crystal & space group & system & method & remark & result \\
\hline
InAlS₃ (indium aluminum sulfide) & P6₃/mmc & (10-10) slab, 6.8 Å thin film & DFT (LDA) & - & surface energy 0.36 J/m2 \\
ZrC (zirconium carbide) & P6₃/mmc & - & DFT-PBEsol & doubtful & density of states within about 0.4 eV of the Fermi level 0.179 states/eV per atom \\